compound & case & functional & remark & Cl-B bond distance [Å] & height relative to the topmost heavy atom of the surface before adsorption [Å] \\
\hline
amorphous HfO₂ with a surface fluorine density of 6.7 nm⁻² & Cl atom (bonded to B) of intact adsorbed BCl3, areal coverage of 0.84 per square nanometer & r²SCAN+rVV10 & one small patch, and a learned potential made the glass; the surface is metastable, as it has a lower form & 1.79 & -0.9 \\
AlN (10-10) face with all top aluminum sites singly occupied by NH₂ and all top nitrogen sites singly occupied by hydrogen & Cl atom (bonded to B) of intact adsorbed BCl3, areal coverage of 1.08 per square nanometer & r²SCAN+rVV10 & - & 1.83 & 2.9 \\